We ran PBEsol on Al4Sr in I4/mmm, #139 (under biaxial strain of -0.8% in the (100) plane) (remark: without LO-TO splitting) and found that its highest optical phonon frequency at Γ is 380 cm-1.

When CdS2Zn in P3m1, #156 (under biaxial strain of -1% in the (11-20) plane) is calculated with PET-OMAD-S (machine-learned potential) (remark: without LO-TO splitting), the highest optical phonon frequency at Γ is 328 cm-1.

We ran PET-OMat-S (machine-learned potential) on BiSb in R3m, #160 (remark: without LO-TO splitting) and found that its highest optical phonon frequency at Γ is 145 cm-1.

We ran PBEsol on a two-dimensional crystal of PtS2 (remark: without LO-TO splitting) and found that its highest optical phonon frequency at Γ is 335 cm-1.

We ran PET-OMAD-S (machine-learned potential) on YInN2 in R-3m (remark: without LO-TO splitting) and found that its highest optical phonon frequency at Γ is 547 cm-1.

When RhAuPb4 in I422 is calculated with PBE (remark: without LO-TO splitting), the highest optical phonon frequency at Γ is 127 cm-1.

When AlTaO2Se2 in Cmmm is calculated with PET-OMat-S (machine-learned potential) (remark: without LO-TO splitting), the highest optical phonon frequency at Γ is 569 cm-1.

We ran PBEsol on AlN3Sc2 in P-3m1, #164 (under uniaxial strain of +2% in the [1-100] direction) (remark: without LO-TO splitting) and found that its highest optical phonon frequency at Γ is 691 cm-1.